{"compound": "Pd-Au-Bi compound PdAuBi8", "space_group": "#21", "system": "-2.25% [010] uniaxial strain, lateral dimensions fixed", "method": "PET-OMat-S (machine-learned potential)", "ΔE vs. the undeformed cell [meV per atom]": 3.769, "σ_uniaxial (tensile > 0) [GPa]": -1.946}
{"compound": "lead hafnium tin oxide Pb2HfSnO6", "space_group": "#25", "system": "under biaxial strain of +2% in the (010) plane, other dimensions fixed", "method": "DFT (PBEsol)", "calculated direct band gap [eV]": 2.586}
{"compound": "MnCdPI", "space_group": "#156", "method": "PET-OMat-S (machine-learned potential)", "minimum optical phonon frequency ω_min at the Γ point (imaginary modes negative) [cm^-1]": 30.36}
{"compound": "TiBiSc2O6", "space_group": "R32", "system": "at 4 GPa", "method": "DFT (PBE)", "atomic volume [Å³ per atom]": 12.4}